First-principles data

Crystal	Case	Theory	Remark	Result
F transfer to the surface (TiF₄* → TiF₃* + F*) on the Al-terminated Al₃Ti(110) slab with a preadsorbed H layer of 17.1 atoms nm⁻²	periodic surface cell of 1.4 square nanometres	r²SCAN+rVV10//rev-vdW-DF2	the same calculation in rev-vdW-DF2 missed its lab check on clean surfaces' barriers; the layer rearranges into a higher form than its reference, and a lower one may exist; the search may have missed a lower arrangement of the layer	energy barrier for the surface reaction from the adsorbed initial state 0.09 eV; apparent activation energy relative to the gas-phase reactant -1.09 eV
α-cristobalite SiO2(101) with 4.9 F per nm², then modified (added HF: 4.9 per nm²)	recoil ejection of H from the surface, kick along the outward normal to the H atom and not to its ligands, which has 1 H-F bond to the surface or its ligands and lies 1.16 Å below the highest atom, 1.63 nm² cell at 0 K, one trajectory after a recoil of 7.445 eV	r²SCAN molecular dynamics	-	ΔE_pot(t = 28.71 fs) 6.38 eV
interstitially incorporated Sb in amorphous Si₃N₄	+1 charge state, Fermi level at the middle of the gap, averaged over supercells using the most stable site in each	DD-PBE0 on r²SCAN geometries	not checked against measurements; a learned potential made the glass; the guest binds to a flaw of the glass in some cells	dissolution energy with respect to a free Sb atom 0.53 eV
sphalerite ZnSe	point defect Hᵢ, charge -1, C2v symmetry, local vibrational mode: the 3rd highest of 3, a bend or wag of H across its bonds to Zn and Zn	r²SCAN	the structure may be metastable in r2SCAN	ν_harm 751 cm⁻¹; harmonic vibrational frequency (64-site supercell, single k-point) 759 cm⁻¹; ω_harm (defect H → D) 535 cm⁻¹